Computed values

Within r²SCAN+rVV10, LiAu2Bi (space group Cmcm) is found to have a Fermi-level density of states normalized to its average on the emptier side of 1.04 and an electronic density of states (DOS) averaged over the emptier side of 0.32 per eV per atom. CaScSb (space group P4/nmm) was studied in r2SCAN, where its Fermi-level density of states normalized to its average on the emptier side equals 0.50 and its electronic density of states (DOS) averaged over the emptier side equals 0.45 per eV per atom. Y3Sc2Sb3 (space group P6_3/mcm) was studied in r2SCAN, where its Fermi-level density of states normalized to its average on the emptier side equals 1.15 and its electronic density of states (DOS) averaged over the emptier side equals 0.51 per eV per atom.